Calculated properties

Crystal & Symmetry & Theory & Result \\
\hline
BaAg2InTe4 & I-42m & r²SCAN+rVV10 & volume per atom 32.5 Å3/atom \\
Nb9Te2S3 & P2_1/m & r²SCAN & average atomic basin volume of niobium from Bader analysis 16.2 Å3; average atomic basin volume of tellurium from Bader analysis 32.4 Å3; average atomic basin volume of sulfur from Bader analysis 19.4 Å3 \\
hexagonal K3Sb & - & r²SCAN+rVV10 & splitting of the top two valence bands 0.00 eV \\
V3W2Cr4 & P-3m1 & r²SCAN & ε1 at 633 nm 2.3; imaginary permittivity ε″ at 633 nm 29 \\
Ag2PdF4 & P2_1/c & r²SCAN shifted to the HSE06 gap & n (λ = 589 nm, E at 9° to a) 1.90; refractive index n along [010] at λ = 589 nm 1.98; refractive index n for 589 nm light polarised almost normal to the a–b plane 2.06 \\
GaAm2SbO7 & Imma & r²SCAN & effective density of states in the valence band at 300 K 2.1e+20 per cm³; energy separation to the next valence band of the same spin 0.06 eV; energy offset to the valence-band maximum of the other spin channel 2.17 eV \\
Hf3Mn3Ge2Si & P-62m & r²SCAN & ε2^inter(3 eV) 13; ε2^inter(5 eV) 9.6 \\
Sr2Ag3Zn4Sn & P-4m2 & r²SCAN & unscreened free-carrier plasma energy ħω_p 4.39 eV; minimum unscreened plasma energy over polarizations 2.38 eV; lowest bulk plasmon energy 10.06 eV; plasmonic FOM (−Re ε/Im ε) at 633 nm 0.67; fraction of incident sunlight absorbed by an opaque specimen 29 %; luminous transmittance T_lum for a 10 nm thin film 27 % \\
Ru2OBr8 & C2/m & HSE & theoretical minimum direct energy gap 0.90 eV; theoretical band gap in the presence of spin-orbit coupling 0.75 eV \\
HfTiAg & P4/nmm & r²SCAN & logarithmic volume derivative of the magnetic moment 9.71; bulk modulus B 118 GPa \\
Ti6IrAu & Pm-3 & r²SCAN & C_abs/V of a small sphere in water (400–700 nm) 17 μm²/μm³; C_abs/V of a small sphere in water (700–1350 nm) 3.2 μm²/μm³ \\
C14H8N2 & P2_1/c & r²SCAN+rVV10 & me* at 4° from a 2.1 m0; electron effective mass in a direction tilted 4 degrees from the perpendicular to the ab plane 3.2 m0; effective mass of electrons along the crystallographic b axis 10 m0 \\